Computed values

According to vdW-DF2, W(NtBu)2(NMe2)2 adsorbed on bare Co(0001) (coverage 0.68 per nm², intact) has a d_min(N_ads-Co_surf) of 2.19 Å.